the gas-phase dissociative electron attachment e⁻ + Hf(iPr)Cl3 → Hf(iPr)Cl2⁻ + Cl was studied in r2SCAN-D4//ωB97X-D3(BJ) (remark: not checked against measurements), where its 0 K thermochemical threshold energy equals 4.66 eV. Within RPBE//rev-vdW-DF2, the reaction CH3I* → CH3* + I* on Si-terminated NiSi2(111) is found to have a transition-state energy relative to the gas-phase reactant of 0.87 eV. Within scalar-relativistic r2SCAN, the osmium–lead neutral-atom pair in isolation (lowest-energy state found, ratio of the interatomic potential to the unscreened nuclear repulsion) (remark: not checked against measurements; lacks spin-orbit coupling, which matters here) is found to have a screening function Φ(R = 2 Å) of 3.35e-05, a screening function Φ(R = 2.2 Å) of -4.48e-05 and a screening function Φ(R = 2.4 Å) of -7.74e-05. Within scalar-relativistic r2SCAN, an isolated pair of neutral C and Zn atoms (lowest electronic state found, the interaction energy over the bare nuclei's repulsion) (remark: not checked against measurements) is found to have a screening function Φ(R = 0.125 Å) of 0.420, a screening function Φ(R = 0.15 Å) of 0.364, a screening function Φ(R = 0.2 Å) of 0.275, a screening function Φ(R = 0.25 Å) of 0.212, a screening function Φ(R = 0.3 Å) of 0.169 and a screening function Φ(R = 0.35 Å) of 0.138.